First-principles data

According to RPBE//r2SCAN+rVV10, the reaction GaCl3(g) → GaCl2* + Cl* (dissociative adsorption; GaCl2 goes to the Sb atom and Cl to the Al atom) at two bonded surface atoms (bare Al and bare Sb) on adsorbate-free AlSb(110) (surface cell area 1.61 nm²) (remark: not checked against measurements; other bonds change too) has a reaction energy (from the separated reactants to the product) of -1.28 eV.

According to r2SCAN+rVV10, the reaction Sn-O + HF → Sn-F + H-O of one molecule with one Sn-O bond in glassy ZnSnO₃ (local geometry of one bond selected for a low transition state: length 2.05 Å, Sn–O–Sn angles involving it 109° and 144°, 6 O nearest neighbours at the attacked Sn, 3 Sn at the leaving O) (remark: this method missed its lab check on reaction energies; a learned potential made the glass; other bonds change too; the search is unsure in glasses with a metal; the attacked bond doesn't fully break; the energy may include a settling of the glass) has a reaction energy (from the free gas and the empty glass, negative if favourable) of -0.16 eV.

According to rev-vdW-DF2, the surface reaction RhCl(PF₃)₂* + B* ⟶ Rh(PF₃)₂* + BCl* on the Rh(100) slab (remark: this method puts whole depositions too far uphill; a bond is so stretched that an adsorbate may be little more than its pieces; a ligand is bound by another atom than usual) has a reaction energy (each species adsorbed separately) of 0.35 eV.

According to rev-vdW-DF2, cleavage of Si₂H₆* into SiH₃SiH₂* + H* on a Mo₃Si(110) slab terminated by Si and pre-covered by 3.7 N(CH₃)₂ per nm² (1.35 nm² surface supercell) (remark: not checked against measurements; the layer rearranges into a higher form than its reference, and a lower one may exist; an adsorbate has partly split; an adsorbed state may be short-lived; the search may have missed a lower arrangement of the layer) has a reaction energy (each species adsorbed separately) of -0.28 eV.

According to RPBE//rev-vdW-DF2, the reaction CH2C(CH)CH* → CH2CCH* + CH* on Al/Ru-terminated RuAl(110) (remark: not checked against measurements) has a reaction energy (each species adsorbed separately) of -0.78 eV.

At the r2SCAN+rVV10//rev-vdW-DF2 level, the reaction Cu(CF3C(O)CC(CF3)O)(vtms)* → Cu(vtms)* + CF3C(O)CC(CF3)O* on Al/Cu-terminated η2-CuAl(001) (axes b < c < a) (vtms: vinyltrimethylsilane, SiC5H12) (remark: this method puts whole depositions too far uphill) shows a reaction energy (each species adsorbed separately) of -0.73 eV.

At the r2SCAN+rVV10 level, the etch step (*Ge)2(*GeF)SiF + F(g) → (*Ge)(*GeF)SiF2 + *Ge• (F• breaking the Si-Ge back bond, from the Si side) on Si₀.₅Ge₀.₅(100)-2×1 capped with one F per dimer atom (1.22 nm² cell, Si site starting with one 1.59 Å bond to F and 2.38, 2.39 and 2.46 Å bonds to Ge) (remark: not checked against measurements; its electronic state is in doubt; one random arrangement of the alloy) shows a reaction energy (from the separated reactants to the product) of -3.95 eV.

According to RPBE//r2SCAN+rVV10, the reaction Al(CH3)2* → AlCH3* + CH3* (decomposition of an adsorbed fragment; the group's CH3 moves to a surface Ga atom that is bonded to its site, and its Al atom bonds to a surface Ga atom that is bonded to its site) at two bonded surface atoms (Ga-CH3 and Sb-Al(CH3)2) on otherwise bare GaSb(110) (surface cell area 1.58 nm²) (remark: not checked against measurements; the surface rearranged as it relaxed) has a reaction energy of 0.32 eV and a reaction energy (to the product, at the best site found) of 0.29 eV.

At the rev-vdW-DF2 level, the reaction Mo((CH3)3CN)2Cl* + Al(CH3)3Cl* → Mo((CH3)3CN)2(CH3)Cl* + Al(CH3)2Cl* on Mo(110) (remark: this method puts whole depositions too far uphill; a pose with a barely broken bond is lower; a ligand is bound by another atom than usual) shows a reaction energy (each species adsorbed separately) of -1.01 eV.

At the rev-vdW-DF2 level, CH₃N(CH₃)CH₂CHNCH* → N(CH₃)₂* + CH₂CHNCH* on Al-terminated NiAl(100) (remark: not checked against measurements) shows a reaction energy (each species adsorbed separately) of -0.60 eV.

According to RPBE//r2SCAN+rVV10, the reaction Mg-O-H* + SiH3(NiPr2) → Mg-O-SiH3* + HNiPr2 (next cycle's ligand exchange; following O-H* + MgCp2 → O-Mg(C5H5)* + CpH and then O-Mg(C5H5)* + H2O → O-Mg(OH)* + CpH; the grafted Mg is bonded to two O and one OH of the surface) on α-cristobalite SiO₂(101) surface with 4.9 single silanol groups/nm² (1.63 nm² surface cell) (remark: not checked against measurements; the reference surface relaxed to a lower form; the starting fragment isn't quite the equation's; the surface rearranged as it relaxed) has a reaction energy (from the separated reactants to the separated products) of -0.59 eV.

According to rev-vdW-DF2, the reaction Ta((CH3)3CN)(N(CH3)2)2(NH)* → Ta((CH3)3CN)(N(CH3)2)(NH)* + N(CH3)2* on N-terminated ε-TaN(10-11) (remark: this method puts whole depositions too far uphill) has a reaction energy (each species adsorbed separately) of -1.30 eV.

At the r2SCAN+rVV10//rev-vdW-DF2 level, the reaction SiBr* + H* → HBr* + Si* on Si-terminated ZrSi2(021) (axes c < a < b) (remark: not checked against measurements) shows a reaction energy (each species adsorbed separately) of 1.75 eV.

According to r2SCAN+rVV10, the reaction SiH3* → SiH2* + H* (further dissociation; following SiH4 → SiH3* + H*; the grafted Si is bonded to one Pt of the surface) on uncovered Pt(111) surface (surface cell area 1.07 nm²) (remark: not checked against measurements; its electronic state is in doubt) has a reaction energy of -1.03 eV.

At the optB88-vdW//rev-vdW-DF2 level, the reaction Zr(CH3O)(MeCp)2(CH3)* → Zr(cyclo[C(CH3)CHCCHCH])(CH3O)(MeCp)(CH3)* + H* on Al-terminated D023-ZrAl3(110) (remark: this method puts whole depositions too far uphill) shows a reaction energy (each species adsorbed separately) of -0.39 eV.

At the rev-vdW-DF2 level, the elementary step CH₃OH(ad) → CH₂OH(ad) + H(ad) on acac-modified Ru(101̄5) (ligand density 1.8 nm⁻²) (1.69 nm² cell, acac: acetylacetonate) (remark: not checked against measurements) shows a reaction energy (each species adsorbed separately) of -0.13 eV.

At the optB88-vdW//rev-vdW-DF2 level, the reaction Ti(CH3CH(CH3)O)* → Ti(CH3C(CH3)O)* + H* on Si/Ti-terminated Ti5Si3(0001) (remark: this method puts whole depositions too far uphill; the program warned about an electronic state) shows a reaction energy (each species adsorbed separately) of -0.94 eV.

At the r2SCAN+rVV10//rev-vdW-DF2 level, the cleavage of CH₂CHCH₂* into CH₂CHCH* and H* on the Al/Cu-terminated (101) surface of θ-phase CuAl₂ (remark: not checked against measurements; the surface itself rearranges) shows a reaction energy (each species adsorbed separately) of 0.15 eV.

According to r2SCAN on r2SCAN+rVV10 geometries, the reaction S-S + NH3 → S-NH2 + H-S of one molecule with one S-S bond in glassy GeS₂ (3 typical bonds, averaged) (remark: the same calculation in r2SCAN+rVV10 missed its lab check on reaction energies; a learned potential made the glass; many such bonds gave no path; at some sites it includes a lasting rearrangement of the glass) has a reaction energy (from the free gas and the empty glass, negative if favourable) of 0.61 eV.

At the HSE06-D3(BJ)//r2SCAN+rVV10 level, the etch step *LaBr + *O + HBr(g) → *LaBr-Br + *O-H (HBr splitting its H-Br bond; once the site has reacted with 1 HBr) on clean hexagonal La₂O₃(0001) (1.20 nm² supercell) (remark: not checked against measurements; other bonds change too) shows a reaction energy (from the separated reactants to the product, at the best site found) of -2.06 eV.

According to PBE0-D3(BJ) on r2SCAN+rVV10 geometries, the reaction P-O + H2S → P-SH + H-O of one molecule with one P-O bond in phosphosilicate glass with one P to eight Si (modelled as Si32P4O74) (at one 1.55 Å bond picked as typical, with the attacked P bonded to 4 O, and the leaving O to 1 P and 1 Si at an angle of 152° to the bond) (remark: the same calculation in r2SCAN+rVV10 missed its lab check on reaction energies; the glass is a bond-switching model) has a reaction energy (from the free gas and the empty glass, negative if favourable) of 0.69 eV.

According to r2SCAN+rVV10//rev-vdW-DF2, the elementary step CoCl₂* → CoCl* + Cl* on the Si-terminated (111) surface of CoSi₂ at a preadsorbed Si coverage of 16.1 nm⁻² (1.12 nm² surface supercell) (remark: this method puts whole depositions too far uphill; it may split as it lands) has a reaction energy (each species adsorbed separately) of -0.18 eV.

At the optB88-vdW//rev-vdW-DF2 level, the splitting of adsorbed SiBr₃Cl into adsorbed SiBr₃ and one chlorine adatom on the silicon-terminated (101̄1) plane of hexagonal MoSi₂ (remark: not checked against measurements; the surface itself rearranges) shows a reaction energy (each species adsorbed separately) of -0.89 eV.

According to RPBE//r2SCAN+rVV10, the reaction Si-H* + SiH3Me → Si-SiH2Me* + H2 (ligand exchange on a hydrogen-ended surface) on hydrogen-passivated Si(100)-2×1 surface with one H bonded to each dimer Si atom (1.18 nm² surface cell) (remark: not checked against measurements; a state may be no true minimum) has a reaction energy (from the separated reactants to the adsorbed products, before desorption) of 0.24 eV and a desorption energy of the gaseous product of -0.13 eV.

At the r2SCAN+rVV10 level, the reaction Si-O + HBr → Si-Br + H-O of one molecule with one Si-O bond in glassy Hf₂Si₂O₅N₂ (lowest-lying among such bonds considered) (remark: this method missed its lab check on reaction energies; a learned potential made the glass; the search is unsure in glasses with a metal; the attacked bond doesn't fully break) shows a reaction energy (from the free gas and the empty glass, negative if favourable) of -0.01 eV.

At the r2SCAN+rVV10 level, the reaction OH* → O* + H* (ligand's decomposition on a metal; following H2O → OH* + H) on uncovered Co(0001) surface (surface cell area 0.84 nm²) (remark: not checked against measurements) shows a reaction energy of -0.01 eV.

At the RPBE//r2SCAN+rVV10 level, the reaction O-AlMeCl* + O → O-AlCl(CH2)* + OH (hydrogen abstraction by a radical; following O-H* + AlMe2Cl → O-AlMeCl* + CH4; the grafted Al is bonded to one O and two OH of the surface) on hydroxylated Al₂O₃(0001) of the α phase, with 15.3 bridging OH groups per nm² (1.37 nm² surface cell) (remark: not checked against measurements) shows a reaction energy (from the separated reactants to the separated products) of -0.33 eV, a reaction energy (from the separated reactants to the adsorbed products, before desorption) of -0.71 eV and a desorption energy of the gaseous product of 0.39 eV.

According to r2SCAN+rVV10, the reaction Si-O + HCl → Si-Cl + H-O of one molecule with one Si-O bond in glassy MgSiO₃ (lowest-lying among such bonds considered) (remark: this method missed its lab check on reaction energies; a learned potential made the glass; the search is unsure in glasses with a metal) has a reaction energy (from the free gas and the empty glass, negative if favourable) of 0.15 eV.

At the r2SCAN+rVV10//rev-vdW-DF2 level, CH₃OH* → CH₃O* + H* on Cp-precovered Ir(211) (1.6 Cp/nm²) (1.82 nm² surface supercell) (remark: not checked against measurements) shows a reaction energy (each species adsorbed separately) of -0.85 eV.

At the HSE06-D3(BJ)//r2SCAN+rVV10 level, the reaction N-H* + N-Ti(OiPr)3* → (N)2Ti(OiPr)2* + iPrOH (later ligand exchange; following N-H* + Ti(OiPr)4 → N-Ti(OiPr)3* + iPrOH; the grafted Ti is bonded to one NH of the surface) on β-phase Si₃N₄(0001) at coverages of 6.0 NH₂ nm⁻² and 6.0 NH nm⁻² (1.50 nm² surface cell) (remark: not checked against measurements; may be largely strain) shows a reaction energy (to the separated products) of 1.51 eV, a reaction energy (to the adsorbed products, before desorption) of 0.89 eV and a desorption energy of the gaseous product of 0.62 eV.

At the r2SCAN+rVV10 level, the reaction O-H* + O-Ti(C5H5)(NMe2)2* → (O)2Ti(C5H5)(NMe2)* + HNMe2 (later ligand exchange; following O-H* + TiCp(NMe2)3 → O-Ti(C5H5)(NMe2)2* + HNMe2; the grafted Ti is bonded to one O of the surface) on hydroxylated anatase-phase TiO₂ (001), terminal OH site density 4.7 per nm² (surface cell area 1.28 nm²) (remark: not checked against measurements) shows a reaction energy (to the separated products) of 0.11 eV, a reaction energy (to the separated products, at the best site found) of 0.01 eV, a reaction energy (to the adsorbed products, before desorption) of 0.09 eV and a desorption energy of the gaseous product of 0.02 eV.

At the RPBE//rev-vdW-DF2 level, SiH₄* → SiH₃* + H* on Ni/Si-terminated NiSi(111) with 0.6 iPr-dad per nm² (1.54 nm² cell, iPr-dad: 1,4-diisopropyl-1,4-diazabutadiene) (remark: not checked against measurements) shows a reaction energy (each species adsorbed separately) of -1.17 eV.